Calculations on TlPbCuSiO4 (P21/c, #14) with r²SCAN+U yield an energy above competing phases of 45 meV/atom.

Calculations on Sc3Mg7N2 (P-3m1) with DFT-r2SCAN yield an energy above competing phases of 14 meV/atom and a states at Fermi level of 0.41 per eV per atom.

Calculations on TbScSe2 (C2/m, #12) with DFT-r2SCAN yield an energy above competing phases of 28 meV/atom and a states at Fermi level of 0.56 per eV per atom.

Calculations on HfSn(BO3)2 (P-1, #2) with DFT-r2SCAN yield an energy above competing phases of 62 meV/atom.